First-principles data

formula  case  method  remark  total spin-up minus spin-down population of the As atoms [electrons]  total spin-up minus spin-down population of the Ga atoms [electrons]
gallium(III) arsenide  Ga monovacancy, -2 charge state, S = 1/2, near-C3v symmetry  r²SCAN on HSE06 geometries  sensitive to the k-mesh  0.87  0.13